DFT results

At the r2SCAN level, Fe3Ru4Si (I4/mmm) shows a volume of 12.8 Å3/atom.